{"compound": "Cu2Au7HgAlO2", "space_group": "P3m1", "method": "r2SCAN+rVV10", "formation energy per atom [eV/atom]": -0.7}
{"compound": "TaGe2", "space_group": "No. 62", "method": "r2SCAN+rVV10", "formation energy per atom [eV/atom]": -0.2}
{"compound": "AlB2-type YB2", "method": "r2SCAN+rVV10", "formation energy per atom [eV/atom]": -0.7}
{"compound": "Pt2IrB3", "space_group": "No. 164", "method": "r²SCAN", "formation energy per atom [eV/atom]": -0.2}